At the DFT (PBEsol) level, orthorhombic Ba2Au3Si (Pmm2, orthorhombic) shows an electronic DOS in a window of about ±0.2 eV centered on the Fermi energy of 0.585 states/eV per atom, an arithmetic mean of the Voigt and Reuss shear moduli of 19.58 GPa, an E_Hill of 52.63 GPa, a polycrystalline Poisson's ratio ν (Hill average) of 0.344, a longitudinal sound velocity vl (polycrystalline) of 2.981 km s⁻¹ and an isotropic aggregate VS of 1.455 km s⁻¹.